At the r2SCAN+D3(BJ) level, Ti substituting for V (site 1 of 2) in Zr3V3C (space group Fd-3m) (1 in 12) shows a density of states within about 0.4 eV of the Fermi energy of 1.225 states/eV per atom.

At the HSE06 hybrid DFT level, rhombohedral Ca₄RhAu₃ (space group #166) shows a density of states within about 0.4 eV of the Fermi energy of 0.396 states/eV per atom.